Simulation summary

chalcopyrite SnCdAs2(110) surface [I-42d, no. 122]
functional: r²SCAN
remark: on (110), C next to Sn, H to As and Sn
ΔE‡_diss(CH4*, r²SCAN): 1.96 eV
energy barrier for dissociating gaseous CH4 on the surface (r²SCAN): 1.868 eV
CH4 dissociation TS energy (r2SCAN): 1.87 eV